DFT results

crystal; space group; method; result
Mn2O3(OH); Pmc21; r²SCAN; bulk modulus 115 GPa
LiNiO2; C2; r2SCAN+U+rVV10; "highest magnetic moment on any atom 1.59 Bohr magnetons; saturation magnetic polarisation Js 0.00 T; E(lowest non-FM order) − E(FM) -51 meV per magnetic atom"
LiLa3SnS7; No. 173; DD-r2SCANH with spin-orbit coupling; minimum direct energy gap less the fundamental gap with the dielectric-dependent hybrid DD-r²SCANH 0.23 eV
Zr3Ti2Sb3S; No. 193; r²SCAN; formation energy from the elements -0.96 eV/atom